Computed values

According to r2SCAN+rVV10 shifted to the HSE06 gap, NbS$_{2}$Br$_{2}$ in C2/m has a refractive index at long wavelengths of 2.46, an electronic permittivity of 6.08, a refractive index at 589 nm of 2.63, a birefringence at long wavelengths of 0.221, a birefringence at 589 nm of 0.319 and an onset of direct absorption at 1 per μm of 2.84 eV. According to r2SCAN shifted to the HSE06 gap, Pm$_{2}$O$_{2}$(CO$_{3}$) in Cmcm has a refractive index at long wavelengths of 1.85, an electronic permittivity of 3.44, a refractive index at 589 nm of 1.88, a birefringence at long wavelengths of 0.088, a birefringence at 589 nm of 0.093 and a Abbe number of 49. At the r2SCAN+rVV10 shifted to the HSE06 gap level, Ba$_{5}$Sb$_{4}$ in Cmce shows a refractive index at long wavelengths of 3.09, an electronic permittivity of 9.57, a refractive index at 589 nm of 4.27, a birefringence at long wavelengths of 0.039, a birefringence at 589 nm of 0.550 and an onset of direct absorption at 1 per μm of 1.20 eV. At the r2SCAN shifted to the HSE06 gap + spin-orbit coupling level, CaBiCuS$_{3}$ in P2$_{1}$/m shows a refractive index at long wavelengths of 2.93, an electronic permittivity of 8.56, a refractive index at 589 nm of 3.42, a birefringence at long wavelengths of 0.165, a birefringence at 589 nm of 0.350 and an onset of direct absorption at 1 per μm of 1.59 eV. According to r2SCAN shifted to the HSE06 gap, Li$_{2}$Nb$_{4}$O$_{11}$ in C2/c has a refractive index at long wavelengths of 2.23, an electronic permittivity of 4.95, a refractive index at 589 nm of 2.31, a birefringence at long wavelengths of 0.101, a birefringence at 589 nm of 0.118 and a Abbe number of 20. At the r2SCAN shifted to the HSE06 gap level, BaCaB$_{2}$O$_{5}$ in P2$_{1}$/c shows a refractive index at long wavelengths of 1.67, an electronic permittivity of 2.78, a refractive index at 589 nm of 1.68, a birefringence at long wavelengths of 0.046, a birefringence at 589 nm of 0.048 and a Abbe number of 62. At the r2SCAN shifted to the HSE06 gap level, K₂NaRhF₆ in Fm3̄m, No. 225 shows a refractive index at long wavelengths of 1.51, an electronic permittivity of 2.27, a refractive index at 589 nm of 1.52, a Abbe number of 66, an onset of direct absorption at 1 per μm of 4.82 eV and a calculated onset above band gap of 0.28 eV. According to r2SCAN shifted to the HSE06 gap, Gd$_{2}$NF$_{3}$ in C2/m has a refractive index at long wavelengths of 1.91, an electronic permittivity of 3.63, a refractive index at 589 nm of 1.94, a birefringence at long wavelengths of 0.068, a birefringence at 589 nm of 0.077 and a Abbe number of 34. According to r2SCAN+rVV10 shifted to the HSE06 gap, Tl$_{3}$TmBi$_{2}$Se$_{6}$ in C2/m has a refractive index at long wavelengths of 3.47, an electronic permittivity of 12.0, a refractive index at 589 nm of 4.53, a birefringence at long wavelengths of 0.078, a birefringence at 589 nm of 0.237 and an onset of direct absorption at 1 per μm of 1.86 eV. At the r2SCAN+rVV10 shifted to the HSE06 gap level, CsLi$_{2}$BrCl$_{2}$ in Cmcm shows a refractive index at long wavelengths of 1.64, an electronic permittivity of 2.68, a refractive index at 589 nm of 1.66, a birefringence at long wavelengths of 0.013, a birefringence at 589 nm of 0.014 and a Abbe number of 47. At the r2SCAN shifted to the HSE06 gap level, sodium hydrogen selenate (NaHSeO$_{4}$) in P2$_{1}$/c shows a refractive index at long wavelengths of 1.60, an electronic permittivity of 2.57, a refractive index at 589 nm of 1.62, a birefringence at long wavelengths of 0.024, a birefringence at 589 nm of 0.024 and a Abbe number of 54. In experiments on CaO2 (tetragonal, I4/mmm), the refractive index is 1.895 (at 589 nm). At the r2SCAN shifted to the HSE06 gap level, calcium peroxide (CaO$_{2}$) in C2/c shows a refractive index at long wavelengths of 1.75, an electronic permittivity of 3.05, a refractive index at 589 nm of 1.76, a birefringence at long wavelengths of 0.189, a birefringence at 589 nm of 0.199 and a Abbe number of 55. In experiments on Mn2GeO4 (Pbam), the refractive index is 2.04 (high-pressure form, orthorhombic, mean index). According to r2SCAN+U shifted to the HSE06 gap, delta-manganese orthogermanate has a refractive index at long wavelengths of 2.00, an electronic permittivity of 3.99, a refractive index at 589 nm of 2.04, a birefringence at long wavelengths of 0.027, a birefringence at 589 nm of 0.028 and an onset of direct absorption at 1 per μm of 3.73 eV. At the r2SCAN+rVV10 shifted to the HSE06 gap level, Ge$_{3}$As$_{2}$P in C2/m shows a refractive index at long wavelengths of 3.53, an electronic permittivity of 12.5, a refractive index at 589 nm of 4.25, a birefringence at long wavelengths of 0.053, a birefringence at 589 nm of 0.421 and an onset of direct absorption at 1 per μm of 1.47 eV. At the r2SCAN shifted to the HSE06 gap + spin-orbit coupling level, FeSi-type OsSi in P213 shows a refractive index at long wavelengths of 4.44, an electronic permittivity of 19.7, a refractive index at 589 nm of 4.59, an onset of direct absorption at 1 per μm of 0.97 eV, a calculated onset above band gap of 0.16 eV and an onset of direct absorption at 10 per μm of 1.30 eV. Experiment gives Mg2B2O5 (P21/c) a refractive index of 1.639 (suanite, at 589 nm, biaxial crystal). According to r2SCAN shifted to the HSE06 gap, suanite (magnesium pyroborate) has a refractive index at long wavelengths of 1.62, an electronic permittivity of 2.61, a refractive index at 589 nm of 1.63, a birefringence at long wavelengths of 0.061, a birefringence at 589 nm of 0.063 and a Abbe number of 80.